DFT results

## gas-phase reaction MoH2Cp2 + HOSiH2OSiH2OH → MoH(OSiH2OSiH2OH)Cp2 + H2, path: direct proton transfer from the second OH; second reactant: a molecular model of a pair of neighbouring silanols; surface modeled: silica
transition-state theory with Eckart tunneling on r2SCAN-D4//ωB97X-D3(BJ) results
remark: not checked against measurements
common logarithm of the high-pressure limiting rate coefficient in cm³ molecule⁻¹ s⁻¹ at 100 °C: -36.4
common logarithm of the high-pressure limiting rate coefficient in cm³ molecule⁻¹ s⁻¹ at 200 °C: -32.2
common logarithm of the high-pressure limiting rate coefficient in cm³ molecule⁻¹ s⁻¹ at 300 °C: -29.4
common logarithm of the high-pressure limiting rate coefficient in cm³ molecule⁻¹ s⁻¹ at 400 °C: -27.4